Simulation summary

Within PBEsol on r²SCAN+rVV10 geometries, anatase TiO2 with 4 F for O and 1 Ti vacancy in 8 formula units (lowest arrangement found, stress-free, space group P2, the ideal anatase cell's axes a ≤ b) (remark: not checked against measurements) is found to have a mean Ti Born charge Z* parallel to a of 5.88 e, an average Born effective charge of Ti along the b axis of 5.88 e, a site-averaged BEC of Ti along c of 5.33 e, a mean O Born charge Z* parallel to a of -2.85 e, an average Born effective charge of O along the b axis of -2.85 e and a site-averaged BEC of O along c of -2.67 e. Within ωB97M-V//ωB97X-D3(BJ), the gas-phase dissociation SiMe(NMe2)3⁺ → Si(NMe2)3 + CH3⁺ (remark: not checked against measurements) is found to have a ΔE_diss(0 K) of 6.49 eV. the gas-phase reaction CoI2 + SiH4 → CoHI + SiH3I was studied in PBE0-D3(BJ) (remark: not checked against measurements; spin-orbit coupling is treated only roughly), where its reaction enthalpy at 298 K equals 100.4 kJ/mol and its entropy of reaction at 298 K and 1 bar equals 33 J/(mol K). Within transition-state theory on r²SCAN+rVV10, tetrakis(dimethylamido)titanium adsorbed on a full inhibitor layer of (dimethylamino)trimethylsilane (bound by SiMe3(NMe2) → SiC5H14N* + ½ H2; 1.9 per nm²) on clean (0001) surface of ruthenium (1.57 nm² cell, gas at 10 Pa) (remark: not checked against measurements; with estimated vibrations) is found to have a log10 of the equilibrium fractional coverage by the intact molecule at 250 °C, ignoring reactions of -9.1. Within HISS, N_O in amorphous In-Zn oxide (In:Zn = 1:3) (at an O site originally bonded to Zn at 1.98 Å, Zn at 2.03 Å, Zn at 2.04 Å, In at 2.06 Å) (remark: a learned potential made the glass; not checked against measurements, and a related check on crystals missed; a single hole may be bound too weakly; one site in one model) is found to have a charge-state transition level (+1/0) under the CBM of 0.83 eV, a charge-state transition level (0/-1) under the CBM of 0.96 eV, a charge-state transition level (+1/0) referenced to the VBM of 1.98 eV and a charge-state transition level (0/-1) referenced to the VBM of 1.85 eV. An O atom (bonded to 1 Ga and 2 Zn; 3.68 Å from the defect) at an O vacancy (charge +2; the missing O was bonded to 2 Ga and 1 Zn; nearest metals Ga at 2.3 Å, Zn at 2.6 Å, Ga at 3.0 Å, Ga at 3.4 Å and Zn at 3.4 Å) in amorphous-phase InGaZnO4 was studied in DFT (r2SCAN) (remark: such values missed their lab check; a learned potential made the glass), where its C_Q (e²qQ/h) of ¹⁷O equals 5.46 MHz and its EFG asymmetry parameter η equals 0.54. The band of the N-H stretch of hydrogen-bonded NH bonded to two Si (mixed with the O-H stretch of hydrogen-bonded OH bonded to Si; the higher in wavenumber of 2 such; one mode per cell) on amorphous Si2N2O with 1.7 NH2, 3.4 OH and 3.4 NH per nm² (1.2 nm² cell) was studied in DFT (PBEsol) (remark: not checked against measurements; one small patch, and a learned potential made the glass; rough, from few k-points), where its IR intensity per cell summed over both in-plane directions equals 130 km/mol. Within HSE06+rVV10 on r²SCAN+rVV10 geometries, one Ag atom on free-standing monolayer 1H-MoS2 with two S vacancies, one in each face and as close as they can be (remark: the same calculation in r2SCAN+rVV10 missed its lab check) is found to have an E_sheet + E_free atom − E_sheet+atom at the most stable site of 2.60 eV, an energy of the transition state for crossing the sheet, with the free atom as zero of 1.40 eV, a lowest-energy-site energy with respect to an adatom on the pristine monolayer of -1.88 eV and an energy relative to an adatom on the pristine sheet at the transition state for passing through of 2.12 eV. Within transition-state theory with Eckart tunneling on PW6B95-D3(BJ)//ωB97X-D3(BJ), the gas-phase silylation Ru(CH3)Cp(CO)2 + Si2H6 → Ru(SiH3)Cp(CO)2 + SiH3CH3 (remark: not checked against measurements; part of the path wasn't followed, so the barrier may be higher) is found to have a log10(k∞/cm³ molecule⁻¹ s⁻¹) at 100 °C of -34.9, a log10(k∞/cm³ molecule⁻¹ s⁻¹) at 200 °C of -30.8, a log10(k∞/cm³ molecule⁻¹ s⁻¹) at 300 °C of -28.1 and a log10(k∞/cm³ molecule⁻¹ s⁻¹) at 400 °C of -26.1. An ordered monolayer of the carboxylic acid C12H22O2 (R-COOH → RCOO* + H*, R = undec-10-enyl, H* on a surface anion) on bare m-HfO2(-111) surface (2.29 molecules per nm², 1 per cell) was studied in r²SCAN+rVV10 on rev-vdW-DF2 geometries (remark: this kind of calculation missed its lab check; such changes were mostly too negative), where its change in work function after coating, taken as the vacuum-level step with band bending neglected equals -1.35 eV. An aluminum interstitial in Al5Mo (space group #167) was studied in PBEsol + dilute-defect thermodynamics (remark: not checked against measurements; a host atom left its site as it relaxed; may depend on the cell's size), where its low-temperature effective formation energy at exact stoichiometry equals 4.52 eV. An O atom (bonded to 4 In; 2.69 Å from the defect) at an O vacancy holding two H (charge +2; as one H on metal and a hydroxyl; the missing O was bonded to 4 In; nearest metals In at 2.1 Å, In at 2.2 Å, In at 2.7 Å, In at 3.1 Å and In at 3.5 Å) in amorphous indium-zinc oxide (2:1 In:Zn) was studied in HSE06 on r²SCAN geometries (remark: such values missed their lab check; a learned potential made the glass), where its C_Q (e²qQ/h) of ¹⁷O equals -2.21 MHz. Within ωB97M-V//ωB97X-D3(BJ), gaseous SbH2(NHMe) (name: dihydrido(methylamido)antimony) is found to have a N 2p component of the MO emptied upon vertical ionization of 74 %, a H 1s component of the MO emptied upon vertical ionization of 16 % and a r_rms of the orbital vacated on vertical ionisation of 1.5 Å. N loss from adsorbed MoONCl2 to give MoOCl2* and N* on β-Mo2N(001) with Mo/N termination was studied in r²SCAN+rVV10//rev-vdW-DF2 (remark: the same calculation in rev-vdW-DF2 missed its lab check), where its ETS − EIS, with the adsorbed reactant as initial state equals 1.85 eV. Within ωB97X-D3(BJ), gaseous Cu(NEt2) (name: (diethylamido)copper) is found to have a Hirshfeld atomic charge of Cu of 0.36 e and a Hirshfeld charge on the NEt2 ligand of -0.36 e. Within r²SCAN+rVV10, one H2 molecule in organosilicate glass (SiCOH) with CH3/Si = 2/3 (Si27C18O45H54 model) (at one cell's lowest site, centred 2.69 Å from the nearest atom of the undisturbed glass, closest contact H to H 2.53 Å, at rest) (remark: the glass is a bond-switching model) is found to have a highest harmonic frequency of the guest (host atoms fixed) of 4360 cm⁻¹, a 2nd highest harmonic frequency of the guest (host atoms fixed) of 250 cm⁻¹, a 3rd highest harmonic frequency of the guest (host atoms fixed) of 210 cm⁻¹, a harmonic wavenumber ν̃ of the 4th highest guest mode in a rigid glass matrix of 180 cm⁻¹, a harmonic wavenumber ν̃ of the 5th highest guest mode in a rigid glass matrix of 170 cm⁻¹ and a harmonic wavenumber ν̃ of the 6th highest guest mode in a rigid glass matrix of 120 cm⁻¹.